{"compound": "SnZrS₂Te₂", "space_group": "P3m1", "system": "In substitutional on Sn (In(Sn)) (next to 6 S), on 1 of 8 sublattice sites", "method": "HSE06+D3(BJ)", "substitution energy [eV]": -0.6}
{"compound": "spinel VMg₂O₄", "system": "Ga substitutional on Mg (Ga(Mg)), on 1 of 8 sublattice sites", "method": "DFT-PBEsol", "substitution energy [eV]": 2.7}